Computed values

* ZrGaGe (Cmcm), (010)-oriented surface: r²SCAN vacuum work function 4.02 eV
* CaRh$_{2}$Ge$_{2}$ (I4/mmm), (105)-oriented surface: DFT-LDA vacuum work function 3.80 eV